Simulation summary

Within DFT (r2SCAN), an O atom (bonded to 2 Ga and 1 Zn at 1.80 to 1.95 Å) in underdense amorphous InGaZnO4 of density 4.75 g/cm³ (undefected host, quenched structure no. 3) (remark: such values missed their lab check; a learned potential made the glass) is found to have a ¹⁷O QCC (C_Q) of 5.75 MHz and a η (EFG) of 0.14.
iridium (space group Fm-3m) (one-dimensional strain normal to (111), laterally clamped) was studied in DFT (r2SCAN) (remark: not checked against measurements; in r2SCAN an instability sets in before the peak), where its ideal strength under uniaxial strain (first maximum of the true stress) equals 53.7 GPa, its engineering strain corresponding to the ideal tensile strength equals 18 % and its ideal strength σ_max normalised to the longitudinal elastic modulus equals 0.072.
Ge–O scission in GeH3-OH(aq) by F⁻(aq) (associative pathway, 3 additional explicit waters, etchant concentration 1 mol/L) was studied in LC-ωPBE-D3(BJ)/SMD//B3LYP-D4 (remark: this method missed its lab check), where its Gibbs energy change ΔG for forming the prereaction complex from the separated reactants at 25 °C equals 31.1 kJ mol⁻¹, its Gibbs free energy of the intermediate (adduct) relative to the separated reactants at 25 °C equals 45.4 kJ mol⁻¹ and its Gibbs energy ΔG of the post-reactive complex relative to the reactants at infinite separation (25 °C) equals 45.7 kJ mol⁻¹.
A Si atom (bonded to 1 O at 1.67 Å and 2 Si at 2.39 to 2.40 Å; 1.4 Å from the defect's centre; 0.6 Å into the Si0.75Ge0.25 from the interface) at an O vacancy (charge 0; 0.2 Å into the Si0.75Ge0.25 from the interface) in a stack of SiO2/strained-Si0.75Ge0.25(001) (in-plane lattice constant of Si) was studied in r2SCAN ΔSCF on HSE06 geometries (remark: atoms' shifts narrowly missed their lab check; one small model of the interface; the alloy is an ordered stand-in; the frozen core made Si's shifts 12% too large in test molecules), where its ΔBE (Si 2p, same atom, with defect minus without) equals -0.73 eV.
t-phase HfO2 (P42/nmc) with 18.8% Al (cation-site basis) and 4.69% compensating O vacancies (O-site basis) (fully relaxed Hf26Al6O61 supercell, one special quasi-random structure) was studied in r2SCAN+rVV10 (remark: not checked against measurements; the tetragonal cell is distorted, and is tetragonal only on average), where its Hill bulk modulus, BH equals 195 GPa and its GH equals 68 GPa.
the gas-phase dissociation AuMe(C2H4)⁻ → Au(C2H4) + CH3⁻ was studied in ωB97M-V//ωB97X-D3(BJ) (remark: not checked against measurements), where its ΔE_diss(0 K) equals 3.32 eV.
Within r2SCAN+rVV10//rev-vdW-DF2, MoO(CH3)Cl2(ads) → Mo(CH3)Cl2(ads) + O(ads) on the Mo(110) surface (remark: this method puts whole depositions too far uphill; a bond is so stretched that an adsorbate may be little more than its pieces) is found to have a reaction energy with each species adsorbed separately of -0.48 eV.
WCl5 adsorbed on a full inhibitor layer of acetylacetone (enol) (bound by Hacac + NH2* → C5H7O2* + NH3; 3.4 per nm²) on non-crystalline Si3N4 with 4.3 surface NH2 and 4.3 surface NH per square nanometer (supercell area of 1.16 nm²) was studied in transition-state theory on optB88-vdW//r2SCAN+rVV10 (remark: not checked against measurements; one patch of a glass that a learned potential made; the slab has a lower form; with estimated vibrations), where its Arrhenius parameter Ea of molecular desorption at 400 °C equals 1.75 eV, its log10[k_des,mol (s⁻¹)] at 250 °C equals 2.1, its log10[k_des,mol (s⁻¹)] at 400 °C equals 5.9 and its log10[k_des,mol (s⁻¹)] at 550 °C equals 8.2.
Within r2SCAN+rVV10, the reaction In(CH3)3(g) → In(CH3)2* + CH3* (dissociative adsorption) at two bonded surface atoms (bare Si and bare Si) on hydrogen-passivated silicon (110) surface outside the reaction site (surface supercell of 1.25 nm²) is found to have a change in zero-point energy on adsorption, before reaction of -0.01 eV and a ΔE_ZPE of the product state, referenced to the separated reactants of 0.07 eV.
wurtzite GaN doped with 16.7% Er on the cation sites (no applied stress, one SQS realization with cell contents Ga40Er8N48, uniformly poled (one domain)) was studied in DFT (PBEsol) (remark: the same calculation in r2SCAN+rVV10 missed its lab check), where its d33 equals 7.3 pm/V, its d31 equals -3.3 pm/V, its d15 equals -4.2 pm/V and its d33,f piezo coefficient of a clamped thin film (c-axis direction) equals 4.66 pm/V.
HfCl4 adsorbed on amorphous Al2O3 with 7.2×10¹⁴ OH/cm² (1.11 nm² supercell, gas pressure 10 Pa) was studied in transition-state theory on HSE06-D3(BJ)//r2SCAN+rVV10 (remark: not checked against measurements; includes a surface proton's move; one patch of a glass that a learned potential made; the slab has a lower form), where its log10 of the equilibrium site occupancy (fraction of sites) by the intact molecule at 250 °C, neglecting reactions equals 0.0.
a single hafnium solute atom on a substitutional site 3.0 Å below the (10-10) surface of ruthenium was studied in rev-vdW-DF2 (remark: this method missed its lab check on pure metals), where its Hf_Ru defect formation energy with chemical potentials from solid Hf and solid Ru equals -0.94 eV and its segregation energy E_seg with respect to the same type of site at a depth of 4.6 Å (negative if this site is favoured) equals -0.22 eV.
The recoil ejection of Ge from the surface of p(2×2) asymmetric-dimer model of clean Ge(100) (kick along the outward normal to the Ge atom, which has 3 Ge-Ge bonds to the surface and is outermost, 1.28 nm² cell at 0 K) was studied in r2SCAN+rVV10 on r2SCAN geometries (remark: the same calculation in r2SCAN missed its lab check on differences between elements' cohesive energies), where its single-point removal energy of neutral Ge with no geometry optimization equals 5.29 eV.
wurtzite Al0.83Sc0.17N doped with 16.7% La on the cation sites (fully relaxed Al32Sc8La8N48 supercell, one special quasi-random structure) was studied in hybrid DFT (HSE06), where its longitudinal sound velocity v33^D equals 7.92 km s⁻¹.
Within rev-vdW-DF2//r2SCAN+rVV10, the reaction [C2H5O]* + HfCp(NMe2)3 → NMe2* + [C2H5O]Hf(C5H5)(NMe2)2 (HfCp(NMe2)3 = (cyclopentadienyl)tris(dimethylamido)hafnium) at a full inhibitor layer of ethanol (bound by EtOH + OH* → C2H5O* + H2O; 5.9 per nm²) on amorphous HfO2 with 6.7 OH per nm² (1.19 nm² cell) (remark: not checked against measurements; one patch of a glass that a learned potential made) is found to have a reaction energy including product desorption, relative to the separated reactants of 0.53 eV.
The band of the rock of CH3 bonded to N (mixed with the antisymmetric N-C stretch of CH3 bonded to N; the 4th highest in wavenumber of 4 such; one mode per cell) at the reacting site before the step O-H* + O-SiMe2(NMe2)* → (O)2SiMe2* + HNMe2 (earlier: SiMe2(NMe2)2 binds at O-H and loses NMe2 as HNMe2) on a-SiO2 surface at a coverage of 4.1 OH/nm² (simulation cell of 1.5 nm²) was studied in r2SCAN+rVV10 (remark: not checked against measurements; one small patch, and a learned potential made the glass), where its IR band intensity per simulation cell (electric field along the surface normal) equals 2.2 km/mol.